Simulation summary

Zr3Ru (Cmcm), (130) surface by DFT-r2SCAN -> vacuum work function 3.9 eV
(010) Y₂Co₃Al₉ surface (Cmcm), spin-restricted by DFT-r2SCAN -> vacuum work function 3.4 eV
(20-5) Sm₈Sb₃O₈ surface (C2/m) by DFT-r2SCAN -> vacuum work function 3.1 eV
(10-12) Dy₂NiAs₂ surface (P6₃/mmc), spin-restricted by DFT-r2SCAN -> vacuum work function 2.8 eV
(201) Hf₂CuSi₂ surface (P4/mbm) by DFT-r2SCAN -> vacuum work function 4.3 eV
(21-31) AlB2-type YB₂ surface by DFT-r2SCAN -> vacuum work function 2.9 eV
(110) Ag₂TeSe₂ surface (C2/m) by r2SCAN+rVV10 -> vacuum work function 4.6 eV
(100) rock-salt YTe surface (Fm-3m) by r2SCAN+rVV10 -> vacuum work function 3.3 eV
(104) Ni₄BeZn₃ surface (P4/mmm), spin-restricted by DFT-r2SCAN -> vacuum work function 4.9 eV
Fe8Si (I4/mmm), (111) surface by DFT-r2SCAN -> vacuum work function 3.9 eV
(110) rock-salt SnAs surface by DFT-r2SCAN -> vacuum work function 4.6 eV
(114) Ni₁₂Pt₃Al surface (P4/mmm) by DFT-r2SCAN -> vacuum work function 4.9 eV